Simulation summary

an O vacancy near the interface of monoclinic ZrO2(001) on amorphous SiO2 (0.6 Å into the amorphous SiO2 from interface 1, at a site bonded to 1 Si + 1 Zr) was studied in HSE (remark: one site in one model; a metastable level; this method missed its lab check; includes rebonding), where its vertical level above valence band of monoclinic ZrO2 (charge 0 to +1) equals 1.58 eV, its relaxation energy after the vertical transition (charge 0 to +1) equals 2.39 eV and its mass-weighted displacement ΔQ between the charge states (+1/0) equals 13.4 amu^½ Å.